DFT results

Crystal  Case  Method  Remark  Result
TiO₂:Pb (rutile, 1 Pb_Ti + 1 V_O in 12 f.u.)  lowest arrangement found, stress-free, space group Pm, the ideal rutile cell's axes a ≤ b, single domain at 0 K and fixed strain  r2SCAN+rVV10 with PBEsol's Born charges and ε∞  this method missed its lab check; the rutile cell is partly reconstructed; the rutile cell can't hold a distortion that may lower it; the cell is polar, so this may be a frozen ferroelectric's response; undoped rutile TiO2 comes out much too soft  orientationally averaged static dielectric constant 108; εa(0) 78.6; static κ along the b axis 78.6; static dielectric constant along c 166
anatase TiO2 with 1 Mg for Ti and 1 W for Ti in 8 formula units  lowest arrangement found, stress-free, space group P-42m, the ideal anatase cell's axes a ≤ b, single domain at 0 K and fixed strain  r2SCAN+rVV10 with PBEsol's Born charges and ε∞  this method missed its lab check  orientationally averaged static dielectric constant 39.1; εa(0) 47.4; static κ along the b axis 47.4; static dielectric constant along c 22.6
monoclinic (P21/c) ZrO2 with Al on 6.25% of the cation sites and compensating vacancies on 1.56% of the O sites  clamped to the polar phase's (001) plane at +1% biaxial strain, in its own lowest orientation, one quasi-random Zr30Al2O63 cell  DFT (LDA)  not checked against measurements  average clamped static dielectric constant 18.6; εzz(0) at fixed strain, z along the film normal, long and twofold axes perpendicular to z 21.4; ⟨ε∞⟩ 5.15; smallest principal component of the clamped static dielectric tensor 15.7; second-largest principal static permittivity at constant strain 18.6; ε_max^S (static, largest principal value) 21.4
P21/c monoclinic ZrO₂ with 6.25% Al and 6.25% Ga cation-site substitution and 3.12% compensating O-site vacancies  zero pressure, one Zr₂₈Al₂Ga₂O₆₂ SQS  DFT-PBEsol  -  average clamped static dielectric constant 19.6; smallest principal component of the clamped static dielectric tensor 17.1; second-largest principal static permittivity at constant strain 20.0; ε_max^S (static, largest principal value) 21.7
polar orthorhombic (Pca21) ZrO2 with Ba on 9.38% of the cation sites and compensating vacancies on 4.69% of the O sites  stress-free, one quasi-random Zr29Ba3O61 cell  DFT-r2SCAN  the polar phase is strongly distorted  average clamped static dielectric constant 29.1; clamped static relative permittivity along a (long axis) 26.1; ε22(0), electronic plus ionic, at fixed strain 28.7; clamped static relative permittivity along the polar axis c 32.5
Mg-doped monoclinic Hf₀.₅Zr₀.₅O₂ (P21/c) with Mg on 3.12% of cation sites and charge-compensating vacancies on 1.56% of O sites  epitaxially strained to the (001) plane of the polar phase at +2% biaxial strain, in its own lowest-energy orientation, single Zr₁₆Hf₁₅MgO₆₃ SQS  DFT-r2SCAN  not checked against measurements  average clamped static dielectric constant 18.6; εzz(0) at fixed strain, z along the film normal, long and twofold axes perpendicular to z 20.8; ⟨ε∞⟩ 4.62; smallest principal component of the clamped static dielectric tensor 15.7; second-largest principal static permittivity at constant strain 19.0; ε_max^S (static, largest principal value) 20.9
polar orthorhombic (Pca21) HfO2 with Sn on 3.12% of the cation sites and uncompensated vacancies on 1.56% of the O sites  stress-free, one quasi-random Hf31SnO63 cell  DFT-HSE06  not checked against measurements  average clamped static dielectric constant 21.4; ⟨ε∞⟩ 4.50; clamped static relative permittivity along a (long axis) 19.1; ε22(0), electronic plus ionic, at fixed strain 22.8; clamped static relative permittivity along the polar axis c 22.3
P21/c monoclinic Hf₀.₅Zr₀.₅O₂ with 6.25% La and 3.12% Ce cation-site substitution and 1.56% compensating O-site vacancies  zero pressure, one Zr₁₅Hf₁₄La₂CeO₆₃ SQS  DFT (LDA)  -  average clamped static dielectric constant 19.8; smallest principal component of the clamped static dielectric tensor 16.7; second-largest principal static permittivity at constant strain 20.7; ε_max^S (static, largest principal value) 22.1